DFT results

With DFT (PBEsol), we obtain for the band of the bend of OH bonded to Si (the higher in wavenumber of 2 such; one mode per cell) at the reacting site after the step O-HfBr3* + H2O → O-HfBr2(OH)* + HBr (earlier: HfBr4 binds at O-H and loses Br as HBr) on hydroxylated α-cristobalite SiO$_{2}$(101) (single silanols, 4.9 OH/nm²) (supercell cross-section 1.6 nm²) (remark: not checked against measurements; the product may have lower forms; rough, from few k-points) an I$_{IR}$ per cell (in-plane, x + y) of 82 km/mol.